Ca1 Cl12 Mg4 Zn1, atomically thin sheet
functional: HSE06
remark: doubtful: it includes the strain energy of another functional's geometry
mixing energy relative to isostructural Mg2CaCl6 and Mg2ZnCl6 sheets: 5.057 meV atom⁻¹